Calculated properties

Crystal  Space group  Method  Remark  E_form [eV per atom]
CrMoO₆  P4mm, tetragonal  WC  doubtful: it relaxed to a cell whose proportions differ from the given one's by over 8%  -1.74
B₃NP₂  P3m1, trigonal  revTPSS  doubtful: it includes the strain energy of another functional's geometry  -0.20